{"formula": "SnSiO4", "sg": "P-6m2", "xc": "DFT (LDA)", "remark": "doubtful", "hole effective mass m_h* harmonically averaged over directions [m_e]": 5.194}
{"formula": "AuAgZn6", "sg": "#166", "case": "at 5 gigapascals", "xc": "DFT-PBE", "volumetric strain [%]": -4.877}